{"formula": "rutile SnO2", "sg": "P42/mnm", "case": "Tc on Sn's site, in its lowest form at each charge", "xc": "DD-r2SCAN", "remark": "not checked against measurements", "relaxation volume (charge +1, Fermi level at the valence band top) [Å³]": -4.6, "relaxation volume (charge +1, Fermi level at the conduction band bottom) [Å³]": 4.0}
{"formula": "added oxygen atom in amorphous Ru46W28N26", "case": "mean over cells", "xc": "r2SCAN", "remark": "not checked against measurements; a site's energy may be too low, if the glass itself settled; a most stable site has a host atom moved to another place, and a lower one may have been missed; the glass itself settled at a site, which makes this unsure; a learned potential made the glass", "zero-point correction to the solution energy at the most stable site (from triplet O2 gas) [eV]": 0.04}